Calculated properties

When a slab model of the orthorhombic Pbcn HfO2 (111) surface (free-standing, 5 cation layers) (indexing cell 4.9 Å × 5.7 Å × 5.2 Å, H2O uptake of 4 per 48 Å² per side) is calculated with r2SCAN+rVV10 (remark: not checked against measurements; some molecules are loosely bound and turn easily; sensitive to the arrangement of H), the average bond distance in metal layer 1 counting from the face with the higher vacuum energy is 2.078 Å, the average bond distance in metal layer 2 counting from the face with the higher vacuum energy is 2.081 Å, the average bond distance in metal layer 3 counting from the face with the higher vacuum energy is 2.081 Å, the average bond distance in metal layer 4 counting from the face with the higher vacuum energy is 2.080 Å and the average bond distance in metal layer 5 counting from the face with the higher vacuum energy is 2.080 Å.
When an unsupported (010) nanosheet comprising 4 cationic layers of orthorhombic Pca21-Hf0.5Zr0.5O2 (c as the polar axis, Hf layers alternating with Zr layers, each surface carrying 2 adsorbed H2O per 27 Å²) is calculated with r2SCAN+rVV10 (remark: not checked against measurements), the mean bond length in cation plane 1 from each surface, averaged over both sides is 2.132 Å and the mean bond length in cation plane 2 from each surface, averaged over both sides is 2.142 Å.